We ran BEEF-vdW on the Al_Pb defect (site 3 of 3) in Pb₄Hf₃TiO₁₂ [Pm] (substitution level 1/8) and found that its total magnetic moment per cell is 1.001 μ_B and its maximum local spin moment is 0.206 μ_B.
When CsRbSr2Cl6 [Cmmm] is calculated with PBEsol+D3(BJ), the bulk modulus B is 27 GPa.
When Sn substituting for Bi in Ca4NBiSe [Cmcm] (1 in 4) is calculated with hybrid DFT (HSE06), the calculated largest energy gap near the Fermi level is 0.730 eV, the calculated highest occupied to lowest unoccupied eigenvalue gap is 0.000 eV, the total magnetic moment per cell is 1 μ_B and the maximum local spin moment is 0.346 μ_B.
When a 2D form of V₂Se [P4/nmm] (N = 3 layers) is calculated with HSE06+D3(BJ), the workfunction is 4.04 eV.
When a neutral Mg interstitial in Mg3Y3RhPd2 [P31m] (27-atom cell) is calculated with DFT (r2SCAN), the max. displacement of host atoms is 0.680 Å.
We ran DFT-PBEsol on a neutral vanadium antisite on the Ta site in TaVPt₆ [P4/mmm] (32-atom simulation cell) and found that its DOS near EF (about ±0.4 eV) is 0.860 states/eV per atom, its spin polarization P close to the Fermi level is 69.64 % and its maximum local spin moment is 1.811 μ_B.
We ran DFT (r2SCAN) on the S_N defect (site 3 of 3) in Mg₂GaPN₄ [Pmn2₁] (substitution level 1/16) (remark: doubtful) and found that its energy of substitution is 2.59 eV.
When the neutral Va_Hf defect in HfNb₂VC₄ [I4/mmm] (32-atom simulation cell) is calculated with PBEsol+DMFT, the largest lasting magnetic moment of any d shell in the paramagnetic regime is 0.208 μ_B and the highest instantaneous on-site magnetic moment of the d electrons is 1.771 μ_B.
We ran HISS on a (110) slab of Mg₂Cr₂O₇ (approximately 15 Å thick, indexed in the ordered unit cell, with Se on the outermost O sites) and found that its total magnetic moment per atom is 0.30 μB/atom.
We ran DFT (r2SCAN) on Sc3Zr [Pmmn] and found that its atomic volume is 24.3 A^3/atom.
When the (100) surface of MgCu2Zn4 [I4/mmm] (9.5 Å film) is calculated with DFT (r2SCAN) (remark: doubtful), the workfunction is 4.07 eV.
When the Si_N defect in pyrite-type GeN₂ [Pa3̄] (substitution level 1/16) is calculated with DFT (r2SCAN), the energy of substitution is 4.34 eV.